Computed values

r2SCAN+rVV10 gives the aluminum zirconium telluride AlZr2Te2 (#139) a volume of 23.7 Å³ per atom.
r2SCAN meta-GGA predicts that NaLi11Cu6Sn5Ge (P3m1) has a bulk modulus of 55 GPa.
r2SCAN meta-GGA predicts that GdCu18In9Ga8O36 (P-3m1) (remark: the magnetic order is undecided) has a largest atomic moment of 6.84 μB, a magnetisation of 0.09 T and a lead of parallel spins over the best other order of 0.0 meV per magnetic atom.
DFT (PBEsol) gives Ca12Si3O16(OH)4 (#85) a net magnetic moment of 0.00 μB per atom.
r2SCAN meta-GGA gives intermetallic Th3NiPt2 (#63) a density of 13.33 g/cm³, an energy above competing phases of 21 meV/atom, a cohesive energy of 6.62 eV/atom and a states at Fermi level of 0.64 per eV per atom.
r2SCAN+rVV10 predicts that the (001) facet of intermetallic RhBi3 (#62) has a surface energy of 0.39 J/m².
r2SCAN meta-GGA predicts that CsPr5Ru9Ir3Si10Sb2 (#25) has a density of 8.20 g/cm³, an energy above competing phases of 37 meV/atom and a states at Fermi level of 0.46 per eV per atom.
r2SCAN+rVV10 predicts that Zr3Ti3W4Se6S14 (P3) has a formation energy of -1.25 eV per atom.
r2SCAN meta-GGA gives Sm2MgSi2 (P4/mbm) a formation energy of -0.77 eV per atom.
r2SCAN meta-GGA gives the hafnium molybdenum oxide HfMo2O8 (#31) a bulk modulus of 60 GPa.
r2SCAN+U predicts that Rb2CoTe3O12 (Pmna) has an energy to give off O2 of 0.93 eV per molecule and a mass that the first step gives off as O2 of 2.0 %.
r2SCAN+D4 gives AsTe2 (#5) a net magnetic moment of 0.00 μB per atom.
r2SCAN+rVV10 predicts that Bi31TcAs16S32 (#6) has a shear modulus of 21 GPa and a Young's modulus of 54 GPa.
r2SCAN+U+rVV10 predicts that Mn13(As6O12)2(OH)14 (P-1) has a density of 3.46 g/cm³ and an energy above competing phases of 15 meV/atom.
r2SCAN meta-GGA predicts that intermetallic SrNi7In6 (#72) (non-spin-polarized) has a density of 8.36 g/cm³, a cohesive energy of 3.67 eV/atom and a states at Fermi level of 0.737 per eV per atom.
r2SCAN meta-GGA predicts that YZrSiAsS2 (#129) has a bulk modulus of 110 GPa.
r2SCAN meta-GGA gives Ti2CSb (#166) a density of 6.26 g/cm³, an energy above competing phases of 54 meV/atom, a cohesive energy of 5.60 eV/atom and a states at Fermi level of 0.76 per eV per atom.
PBE0 predicts that Ba2GaTaO6 (Fm-3m) has a volume of 13.0 Å³ per atom.
HSE06 hybrid DFT predicts that Ho16Ga31Sb (Cm) has a volume of 20.8 Å³ per atom.
r2SCAN meta-GGA gives the (113) facet of praseodymium nickel rhodium arsenide PrNiRhAs2 (#129) a surface energy of 1.15 J/m².
r2SCAN meta-GGA gives intermetallic TaOsIr2 (#63) a bulk modulus of 352 GPa.
r2SCAN meta-GGA gives Ba7ThTa15MoO48 (#143) (remark: the magnetic order is undecided) a net magnetic moment of 0.04 μB per atom.
RPBE gives the (10-10) facet of NiAs-type PtSb (#194) an adsorption energy of CO by RPBE of -0.51 eV.
r2SCAN0 predicts that KCa23Zr3TaO32 (Cm) has a density of 3.71 g/cm³.